Calculated properties

MoTe₂ (molybdenum ditelluride), atomically thin sheet, bilayer, 180° twist, Te on top of Mo by rev-vdW-DF2 → ionization potential 5.01 eV
Sn₂SSe in Pmn2₁ by DFT (LDA) → volume 24.4 Å³ per atom
C15 CaIr2 in Fd-3m by optB88-vdW → density of states within about 0.4 eV of the Fermi level 0.879 states/eV per atom
ZrBr₂Cl₂ in P2, superlattice with 2/2 periodicity by PBE+D3(BJ) → mean distance from Cl to its nearest neighbour 2.418 Å, mean distance from Br to its nearest neighbour 2.564 Å
MoWAl₂N₄ in P3m1, superlattice with 1/1 periodicity by DFT (LDA) → density of states within about 0.4 eV of the Fermi level 0.571 states/eV per atom
MnS₂ (manganese disulfide), atomically thin sheet by DFT-r2SCAN (remark: not the ground state; doubtful: it includes the strain energy of another functional's geometry) → energy of formation -0.79 eV per atom
Cs₂Pb₂Br₃Cl₃ in R3̄m, superlattice with 1/1 periodicity by PET-OMat-S (machine-learned potential) → volume 40.5 Å³ per atom
ZrSnSi4C2Ge4 in Pmm2, 2 + 2 superlattice by DFT-PBE → energy of formation 0.28 eV per atom
WSiGe in Pmmn, superlattice with 2/2 periodicity by DFT-PBE → mean distance from Ge to its 10 nearest neighbours 2.713 Å
CoNi2Cu3 in P3m1 by DFT-PBEsol → lattice constant a 2.475 Å, lattice constant c 12.23 Å, density 9.392 g/cm³, mean distance to the nearest neighbour 2.456 Å, mean distance from Ni to its 12 nearest neighbours 2.474 Å
Ba2ZrSnO6 in P4/mmm by DFT-PBE → volume 14.9 Å³ per atom
Sc₂InGaAl₂N₆ in P4mm, superlattice with 1/1 periodicity by DFT-PBEsol → density 5.518 g/cm³, mean distance to the nearest neighbour 2.059 Å, lattice constant a 3.106 Å, lattice constant c 12.87 Å, mean distance from In to its 6 nearest neighbours 2.233 Å, mean distance from Ga to its 6 nearest neighbours 2.156 Å
tetragonal tungsten disilicide in I4/mmm by DFT-PBEsol → energy of formation -0.45 eV per atom [expt.: formation enthalpy = -22.168 kcal/mol (298 K)]
Ag₂AlInTe₄ in P222₁, superlattice with 2/2 periodicity by DFT-r2SCAN → volume 32.4 Å³ per atom
HfSTe, atomically thin sheet by optB86b-vdW (remark: doubtful: it includes the strain energy of another functional's geometry) → energy of formation -1.18 eV per atom
BiSbSe2Te, sheet, two layers, parallel, Se over Se by DFT-HSE06 (remark: doubtful: the result may have an error that comes from the set-up or the analysis) → electron affinity 4.72 eV